We ran DFT (PBE) on Al<sub>5</sub>CuNi<sub>4</sub> in C2/m and found that its Cu–neighbour distance averaged over the 10 closest atoms is 2.550 Å and its Ni–neighbour distance averaged over the 10 closest atoms is 2.529 Å.